Within PBEsol, FeRh₂In (No. 166) (+2% equibiaxial strain in (0001), other strain components zero) (remark: not the ground state) is found to have a density of electronic states g(E) within roughly 0.4 eV on either side of the Fermi level of 0.935 states/eV per atom, a highest zone-center phonon frequency of the computed cell of 202.5 1/cm, a largest local spin magnetic moment μ_spin of 3.349 Bohr magnetons, a strain energy Es of 15.61 meV atom⁻¹ and an average in-plane stress (tensile positive) of 8.092 GPa.
Ca₃IrC₄ (No. 12) was studied in MACE-MPA-0 (machine-learned potential), where its cell volume per atom equals 16.6 Å³/atom.
Within r2SCAN, CuNiGe₃O₈ (No. 8) is found to have a largest local spin magnetic moment μ_spin of 1.677 Bohr magnetons.
Within HSE06, Zn₂AgInTe₄ (No. 121) is found to have a theoretical band-gap energy of 1.45 eV.